At the ωB97X-D3(BJ) level, the transition state for the protolysis reaction TiBr4 + CH3C(O)OH → Ti(CH3C(O)O)Br3 + HBr in the gas phase (singlet path) shows a magnitude of the imaginary frequency of 30 cm-1 and a total Hirshfeld charge on the first reactant's atoms of 0.00 e.
At the HSE06 (relaxed in HSE06) + transition-state theory with r2SCAN prefactors level, an O vacancy in amorphous In-Sn oxide (In:Sn = 5:1) (mean over sites) (remark: a learned potential made the glass; not checked against measurements) shows a log10 of the lowest-barrier hop's rate per second (charge +2, the vacancy moves, at 100 °C) of 3.1, a log10 of the lowest-barrier hop's rate per second (charge +2, the vacancy moves, at 250 °C) of 5.9 and a log10 of the lowest-barrier hop's rate per second (charge +2, the vacancy moves, at 400 °C) of 7.4.
At the RPBE//rev-vdW-DF2 level, the SiH2Cl2* → SiHCl2* + H* reaction on Ru-precovered (16.5 Ru/nm²) RuSi(110) of CsCl type with Ru/Si termination (0.97 nm² cell) (remark: the surface itself rearranges; the program warned about an electronic state; no saddle was found on the path; it binds differently on the clean surface; further bonds break past the saddle; the top lies below the separated reactants or products) shows an energy of the proposed path's top less that on the clean surface, both relative to the gas of 0.55 eV.
According to rev-vdW-DF2 on r2SCAN+rVV10 geometries, the reaction P-O + CH3OH → P-OCH3 + H-O of one molecule with one P-O bond in phosphosilicate glass with one P to eight Si (modelled as Si32P4O74) (at one 1.58 Å bond picked as typical, with the attacked P bonded to 4 O, and the leaving O to 2 P at an angle of 132° to the bond) (remark: the same calculation in r2SCAN+rVV10 missed its lab check on reaction energies; the glass is a bond-switching model) has a reaction energy (from the free gas and the empty glass, negative if favourable) of 0.11 eV.
According to r2SCAN+rVV10//rev-vdW-DF2, HCOOH* → COOH* + H* on ethylbenzene-precovered Mo(321) (1.2 molecules/nm²) (1.67 nm² cell, PhEt: ethylbenzene) (remark: the same calculation in rev-vdW-DF2 missed its lab check on clean surfaces' barriers; the clean surface's cell may differ in width) has an energy of the transition state less that on the clean surface, both relative to the gas of 0.01 eV.
At the RPBE//r2SCAN+rVV10 level, the etch step HCl(g) → Cl (on 1 Y) + H (on 1 O) (HCl splitting its H-Cl bond, starting over Y and O) on hydroxylated bixbyite Y2O3(111), with 3.1 bridging OH per nm² (1.94 nm² cell) (remark: not checked against measurements) shows a reaction energy (from the separated reactants to the product) of -1.61 eV.
At the transition-state theory on r2SCAN+rVV10 level, one V adatom on a bare (010)-oriented NiSi surface (Pnma cell with its shortest axis along b) (remark: this method missed its lab check on barriers; the adatom is metastable, as it's lower once it enters or rearranges the surface; probably depends on the cell's size; functionals disagree on its spin; the thin slab distorts; the surface is metastable, as it has a lower form) shows a rate per path of hopping in the second easiest direction (25 °C) of 1.6e-19 s⁻¹, a rate per path of hopping in the second easiest direction (100 °C) of 3.7e-13 s⁻¹, a rate per path of hopping in the second easiest direction (250 °C) of 7.1e-06 s⁻¹ and a rate per path of hopping in the second easiest direction (400 °C) of 0.076 s⁻¹.
At the rev-vdW-DF2 level, the AlI3 adsorbate on the CoAl(110) slab with mixed Al–Co termination and a pre-existing I adlayer of 3.3 atoms/nm² (0.91 nm² cell) (remark: this method missed its lab check on clean surfaces) shows an adsorption energy (negative if bound) of -2.72 eV.
According to HISS, an O vacancy near an interface of the ZrO2/SiO2/Si(001) stack (2.3 Å into the amorphous SiO2 from interface 3, the second interface of SiO2 with ZrO2, at a site bonded to 2 Si) (remark: one site in one model; shallow levels aren't counted; includes a wider rearrangement of the stack) has a stable charge with the Fermi level at the VBM of Si of 2 e and a stable charge with the Fermi level at the CBM of Si of 0.00 e.
At the HSE06-D3(BJ)//r2SCAN+rVV10 level, the etch step (*Ge)SiBr3 + Br(g) → *Ge• + SiBr4(g) (Br• breaking the last Si-Ge back bond, from the Si side) on (111) surface of germanium with one H atop every top-layer Ge atom (1.25 nm² cell) (remark: not checked against measurements; its electronic state is in doubt; the gas has taken charge in one state, which semilocal DFT tends to put too low; without the halogen atom's spin-orbit coupling) shows an adsorption energy before reaction (negative if bound) of -0.27 eV.
At the DD-PBE0 on HSE06 geometries level, Se on N's site in wurtzite AlN [P63mc] (charge 0, spin 1/2, about Cs symmetry, nucleus: Al with 4 N at 1.90 to 1.92 Å and 1 Al at 2.64 Å, 2.64 Å from the atom with the most spin, mean of 2 alike) shows a quadrupole coupling eQVzz/h of ²⁷Al of 2.24 MHz and a net spin on the atom (in its Voronoi cell) of 0.112 electrons.
According to HSE06 on r2SCAN geometries, an H atom (neighbours In at 1.85 Å (which has 5 O), In at 1.87 Å (4 O); nearest O at 2.34 and 2.46 Å) at interstitial H (charge -1; as H on metal; nearest metals In at 1.8 Å, In at 1.9 Å, In at 2.7 Å, In at 3.0 Å and Zn at 3.2 Å) in amorphous In-Ga-Zn-O (In:Ga:Zn = 3:2:1) (remark: such values missed their lab check, which had only other elements; a learned potential made the glass; usually not the lowest form at this charge) has a quadrupole coupling C_Q of ²H of 0.066 MHz and a field-gradient asymmetry η of 0.34.
At the DD-r2SCAN level, a Pt_Zn center in ZnO (net spin 0 μB at charge 0 and 1 μB at charge -1, in a metastable form at charge 0) (remark: a lower electronic state was found; such barriers missed their lab check, and real ones can be far lower) shows a classical capture barrier from the configuration-coordinate curves (electron capture at charge 0) of 0.02 eV, a Marcus capture barrier (electron capture at charge 0) of 0.01 eV, a classical capture barrier from the configuration-coordinate curves (hole capture at charge -1) of 1.28 eV and a Marcus capture barrier (hole capture at charge -1) of 0.67 eV.
According to r2SCAN+rVV10, a 5-atom Ni cluster on hydroxylated monoclinic HfO2(-111), with 2.3 terminal OH and 2.3 bridging OH per nm² (remark: this method missed its lab check; reactions weren't searched for, so a lower one may exist) has an energy of a form that breaks surface bonds, relative to the lowest intact form of 0.16 eV.
At the LAK on r2SCAN geometries level, an O atom (bonded to 3 In; 2.92 Å from the defect) at interstitial H (charge +1; as a hydroxyl; nearest metals Ga at 2.5 Å, In at 2.7 Å, In at 2.8 Å, Ga at 3.1 Å and In at 3.1 Å) in amorphous indium-gallium oxide (2:1 In:Ga) (remark: such values missed their lab check; a learned potential made the glass; includes a lasting rearrangement of the glass) shows a quadrupole coupling C_Q of ¹⁷O of 4.95 MHz.
At the DD-PBE0 on HSE06 geometries level, an Ir_Si center in beta-Si3N4 (charge -2, spin 1/2, about C1 symmetry, nucleus: N with 2 Si at 1.64 Å and 1 Ir at 2.14 Å, 2.14 Å from the atom with the most spin) (remark: the ground state is unsure) shows an isotropic ¹⁴N hyperfine coupling a of 32.4 MHz, an axial ¹⁴N hyperfine coupling b (A∥ = a + 2b) of 5.11 MHz, a quadrupole coupling eQVzz/h of ¹⁴N of -1.53 MHz and a net spin on the atom (in its Voronoi cell) of 0.105 electrons.
According to transition-state theory on r2SCAN+rVV10, a single copper adatom on platinum (111) subjected to 3% in-plane biaxial compression (remark: not checked against measurements; the program warned about an electronic state) has a rate per path of hopping in the easiest direction (25 °C) of 5e+09 s⁻¹, a rate per path of hopping in the easiest direction (100 °C) of 1.7e+10 s⁻¹ and a rate per path of hopping in the easiest direction (250 °C) of 7.2e+10 s⁻¹.
At the DD-RSH-CAM level, a Rh_In center in InN shows a distance from the Rh atom to its nearest neighbour, N (charge +2) of 1.93 Å and a displacement of the Rh atom from the lattice site (charge +2) of 0.02 Å.
At the HISS level, C interstitial near the amorphous Al2O3/amorphous InGaZn4O7 interface (0.1 Å into the amorphous Al2O3 from interface 2, bonded to 2 O + 1 Zn at charge +3, bonded to 1 Ga + 1 O + 1 Zn at charge 0) (remark: one site in one model; one charge is only metastable; includes a wider rearrangement of the stack; the same calculation in HSE06 missed its lab check) shows a transition level above valence band of amorphous InGaZn4O7 (+1/0) of 3.45 eV.
At the rev-vdW-DF2 on r2SCAN+rVV10 geometries level, one Ne atom in amorphous ZrSiO4 network (at one cell's bottleneck, in a ring of 2 Zr, 3 Si and 5 O atoms, centred 1.86 Å from the nearest atom of the undisturbed glass, closest contact Ne to O 2.29 Å) (remark: not checked against measurements; a learned potential made the glass) shows a barrier to permeation (highest point of the easiest path through the glass, relative to the free gas) of 1.40 eV and a barrier to diffusion (highest point of the easiest path through the glass, relative to the lowest site) of 1.35 eV.
According to HISS, substitutional S on the O site near the interface of amorphous HfO2 on monolayer MoS2 (1.2 Å into the amorphous HfO2 from interface 1, at a site bonded to 3 Hf) (remark: one site in one model; includes a wider rearrangement of the stack; the same calculation in HSE06 missed its lab check) has an effective correlation energy U (charge +1) of -0.99 eV.
According to ωB97X-D3(BJ), the transition state of the gas-phase silylation Pt(acac)2 + SiHCl3 → Pt(SiCl3)(acac) + Hacac (singlet path, step 2 of 2; Hacac: acetylacetone (enol), acac: acetylacetonate) has a magnitude of the imaginary frequency of 102 cm-1, a Pt-H distance (additional bond between the two reactants) of 1.55 Å, a Pt-H Mayer bond order (additional bond between the two reactants) of 0.68 and a total Hirshfeld charge on the first reactant's atoms of 0.04 e.
According to r2SCAN+rVV10, the reaction TiCl4 → TiCl3* + Cl* (dissociative adsorption) on bare TiN(100) (1.16 nm² cell) (remark: this method missed its lab check on barriers; a structure isn't fully relaxed) has an activation barrier (from the adsorbed state) of 1.26 eV, a transition-state energy (relative to the separated reactants) of -3.13 eV and a reverse barrier of 0.20 eV.
At the r2SCAN meta-GGA level, Ge on Si's site next to interstitial H in α-quartz SiO2 [P3221] (net spin 1 μB at charge 0 and 0 μB at charge -1) (remark: it has rearranged away from the named sites; one charge is never the lowest (negative U)) shows a mass-weighted displacement ΔQ between the charge states (0/-1) of 5.29 amu^½ Å and a largest displacement of an atom between the charge states (0/-1) of 0.44 Å.
At the LAK on r2SCAN geometries level, an In atom (bonded to 6 O; to 7 O without the defect; 2.74 Å from the defect) at an O vacancy (charge 0; the missing O was bonded to 4 In; nearest metals In at 1.7 Å, In at 2.3 Å, In at 2.6 Å, In at 2.7 Å and Ga at 2.9 Å) in amorphous indium-gallium oxide (3:1 In:Ga) (remark: such values missed their lab check, which had only other elements; a learned potential made the glass; it may ionize in a larger cell) shows a quadrupole coupling C_Q of ¹¹⁵In of 137 MHz.
At the PBEsol ΔSCF on r2SCAN geometries level, F on C's site next to Ge on Si's site in 4H-SiC [P63mc] (4H polytype, charge +3, on the C site with 4 Si at 1.88 to 1.90 Å and the Si site with 4 C at 1.89 to 1.90 Å, atom: F with 3 Si at 1.86 to 2.29 Å and 1 Ge at 2.36 Å, part of the defect) (remark: such values missed their lab check, which had only other elements) shows a core-level F 1s binding-energy shift (relative to F on C's site at charge +1) of 0.75 eV.
According to HSE06 hybrid DFT, an Au_Ba center in rhombohedral TiBaO3 (remark: spin-orbit coupling matters here, and is left out; less sure for a partly filled d or f shell; a charge may not be stable; the carriers may be the host's own; the host's gap is unsure) has a transition level above valence band (+3/+1) of 0.07 eV and a transition level below conduction band (+3/+1) of 4.08 eV.
According to RPBE, interstitial F at the coincidence interface of IrAl(110) with Ta-terminated WC-type TaN(0001) (one solute atom per 1.14 nm², matched at 9:16 surface cells, rotated by 5.9°, TaN strained by -0.4% and -4.2%) (remark: the same calculation in r2SCAN missed its lab check; an idealized interface, with no sites tried inside the TaN; the conductor would break within itself first) has a Rice-Wang change in the work of separation per solute atom (negative if embrittling) (solute on the TaN fracture surface) of -4.00 eV.
According to r2SCAN+rVV10, a freestanding (10-10)-oriented film of wurtzite ZnO (P63mc, 6 cation layers thick) (2×1 cell, bare, doped with 1 In for Zn and 1 N for O per 34 Å² cell, dopants in the outermost cation layer) (remark: not checked against measurements) has a mean effective coordination number of In of 3.9, a mean bond length of In of 2.067 Å, a mean Bader charge of In of 1.74 e, a mean number of cations bound to N of 4, a mean bond length of N of 1.950 Å and a mean Bader charge of N of -1.50 e.
At the r2SCAN meta-GGA level, an O atom (bonded to 1 In and 2 Ga; 3.76 Å from the defect) at interstitial H (charge +1; as a hydroxyl; nearest metals Ga at 2.4 Å, Ga at 2.7 Å, In at 2.8 Å, In at 2.8 Å and In at 2.8 Å) in amorphous In-Ga oxide (In:Ga = 1:1) (remark: not checked against measurements; a learned potential made the glass; without the cell's charged background, about 0.2 eV higher per unit of positive charge; with the core hole its sign may differ) shows an initial-state O 1s binding-energy shift (relative to its element's mean in the defect-free film) of -0.22 eV and an initial-state O 1s binding-energy shift (relative to the same atom without the defect) of 0.04 eV.
At the rev-vdW-DF2 with HSE06 band edges level, a Li_i center in zinc-blende AlP [F-43m, no. 216] (with the pure elements as reservoirs) (remark: a lower state may be missing; not checked against measurements) shows a formation energy with Fermi level in mid gap of -0.55 eV and a most stable charge with Fermi level in mid gap of 1 e.
At the DFT (PBEsol) level, the polar Pca2₁ phase of Hf0.5Zr0.5O2 with 6.25 cat.% La and 3.12 cat.% W (stress-free, one quasi-random Zr15Hf14La2WO64 cell, uniform polarization reversal through the tetragonal structure) (remark: the same calculation in r2SCAN+rVV10 missed its lab check; real films switch at far lower fields) shows an intrinsic coercive field from the path's steepest slope (forward) of 9.4 MV/cm and an intrinsic coercive field from the path's steepest slope (backward) of 11.2 MV/cm.